Task: estimate the r²SCAN result for a Ga atom (neighbours O at 1.81, 1.82 and 1.84 Å; H at 1.59 Å; nearest metal Ga at 3.04 Å; 1.59 Å from the defect) at an O vacancy holding two H (charge 0; as two H on metals; the missing O was bonded to 3 Ga; nearest metals Ga at 1.7 Å, Ga at 1.9 Å, Ga at 2.0 Å, Ga at 3.2 Å and Zn at 3.2 Å) in Ga-Zn-O in the amorphous phase (Ga:Zn at. ratio 5:1) (remark: not checked against measurements; a learned potential made the glass; includes a lasting rearrangement of the glass; with the core hole its sign may differ).
Answer: initial-state contribution to the Ga 1s binding energy shift from the average over Ga atoms in the defect-free film 0.33 eV and Ga 1s binding energy shift in the initial-state approximation, relative to the same atom without the defect 0.23 eV

Q: What does HSE06 ΔSCF on r2SCAN geometries give for an O atom (neighbours In at 2.07 Å (which has 5 O), In at 2.13 Å (6 O), In at 2.14 Å (5 O)) in In-Ga-O in the amorphous phase (In:Ga at. ratio 3:1) (melt-quench model no. 8, without defects) (remark: not checked against measurements; a learned potential made the glass)?
A: The XPS chemical shift ΔEb of the O 1s level relative to its mean in the defect-free film is -0.26 eV.

Q: What does r²SCAN give for V segregated at the Σ3 (111)[1-10] symmetric tilt grain boundary in fcc Cu (energetically preferred site, 0.66 nm² of boundary area per solute atom)?
A: The shortest V-Cu distance from the solute is 2.56 Å, the V solute charge from Bader analysis is 1.02 e, the Hirshfeld magnetic moment of the V solute is 2.01 μB and the V_Vor(V solute) is 11.9 Å3.

Task: estimate the rev-vdW-DF2 result for the reaction Si2H6* → 2 SiH3* on Si-terminated CoSi2(111) precovered with 0.7 iPr-dad per nm² (1.49 nm² cell, iPr-dad: 1,4-diisopropyl-1,4-diazabutadiene) (remark: not checked against measurements).
Answer: ΔEr (each adsorbed species calculated separately) -1.60 eV

Q: What does transition-state theory on r2SCAN+rVV10 give for a single Au adatom at a B step (with a triangular microfacet) of Ir(111) (remark: this method missed its lab check on barriers; the program warned about an electronic state)?
A: The single-path hop rate of a step-attached adatom along the step foot at 25 °C is 14000 s⁻¹, the single-path hop rate of a step-attached adatom along the step foot at 100 °C is 570000 s⁻¹, the single-path hop rate of a step-attached adatom along the step foot at 250 °C is 3.9e+07 s⁻¹ and the single-path hop rate of a step-attached adatom along the step foot at 400 °C is 4.1e+08 s⁻¹.

Task: estimate the harmonic transition-state theory on r2SCAN+rVV10//rev-vdW-DF2 result for Ru(CO)4* dissociation into Ru(CO)3* and CO* on the Al/Ru-terminated RuAl(110) surface (remark: the same calculation in rev-vdW-DF2 missed its lab check on barriers; the energy of spin polarization is rev-vdW-DF2's; the barrier may be far too high, as the path may not begin at the reactant's lowest pose; it probably has a faster way to split; the saddle is mainly another motion than the bond's breaking; the slab's lower magnetic state isn't used; further bonds break past the saddle).
Answer: log10 kb (s⁻¹ per site, unit coverages) at 300 °C 7.8 and base-10 logarithm of the reactive sticking coefficient at 300 °C 0.0

Q: What does binary-encounter-Bethe (BEB) theory on G0W0 levels//ωB97X-D3(BJ) give for gaseous SiMe2(iPr) (name: isopropyldimethylsilicon) (remark: not checked against measurements)?
A: The electron energy at the peak of the ionisation cross section is 68 eV.

Task: estimate the ωB97M-V//r2SCAN+rVV10 result for the reaction Sn(THF)2* + 4 F* → Sn vacancy + SnF4(THF)2(g) at a top Sn atom (originally bonded to 6 F) on SnF4(001) (1.65 nm² cell) (remark: not checked against measurements; a state may be metastable).
Answer: etch product desorption energy 4.07 eV